Calculated properties

According to r2SCAN + SOC, NpO12Ta3Tl2 (space group #166) has a r2SCAN Eg w/ SOC of 0.75 eV.
At the r2SCAN + SOC level, KO2Y (space group #194) shows a r2SCAN Eg w/ SOC of 4.67 eV.
At the r2SCAN + SOC level, Cr2O11Ta2 (space group #166) shows a r2SCAN Eg w/ SOC of 2.15 eV.
According to r2SCAN + SOC, AsFr2Na (space group #194) has a r2SCAN Eg w/ SOC of 0.12 eV.
According to r2SCAN + SOC, ScF3 (scandium trifluoride) (space group #191) has a r2SCAN Eg w/ SOC of 6.98 eV.
At the r2SCAN + SOC level, LiAlP2S6 (space group C2/c) shows a r2SCAN Eg w/ SOC of 3.06 eV.
According to r2SCAN + SOC, Ag2CeFr2Te4 (space group #12) has a r2SCAN Eg w/ SOC of 0.13 eV.
At the r2SCAN + SOC level, LuOBr (lutetium oxide bromide) (space group #166) shows a r2SCAN Eg w/ SOC of 4.02 eV.
According to r2SCAN + SOC, Br3FK2Mg (space group #71) has a r2SCAN Eg w/ SOC of 4.81 eV.
At the r2SCAN + SOC level, As2Li2O8Th (space group #14) shows a r2SCAN Eg w/ SOC of 5.03 eV.
According to r2SCAN + SOC, half-Heusler PdSbY (space group #216) has a r2SCAN Eg w/ SOC of 0.21 eV.
According to r2SCAN + SOC, AsBaHMg (space group #156) has a r2SCAN Eg w/ SOC of 2.19 eV.
According to r2SCAN + SOC, CdCl4K2 (space group #55) has a r2SCAN Eg w/ SOC of 4.33 eV.
At the r2SCAN + SOC level, CsI3LiRb (space group #63) shows a r2SCAN Eg w/ SOC of 4.27 eV.
According to r2SCAN + SOC, F6LaRh (space group #148) has a r2SCAN Eg w/ SOC of 2.50 eV.
According to r2SCAN + SOC, C16H20N2O6 (space group #2) has a r2SCAN Eg w/ SOC of 3.51 eV.